Calculations on an O atom (neighbours Ga at 1.83 Å (which has 4 O), Zn at 1.98 Å (4 O), Zn at 2.04 Å (5 O), In at 2.63 Å (6 O)) in amorphous InGaZnO₄ quenched at 3 K/ps (no defects, quench #8, broadening = 1 eV, energy calibrated to expt. ZnO peak) with LAK with a full core hole on r²SCAN geometries (remark: such values missed their lab check; a learned potential made the glass) yield a rising-edge energy at 0.25 Mb in the O K-edge absorption spectrum of 531.98 eV, a spectral centroid Ec of the oxygen K-edge absorption in the range 528 to 548 eV of 538.48 eV, an O K-edge XANES peak energy (peak 1 of 3) of 534.5 eV, an O K-edge absorption peak energy (2nd of 3 peaks) of 538.0 eV and an energy position of peak 3 of 3 in the O K-edge absorption spectrum of 544.2 eV.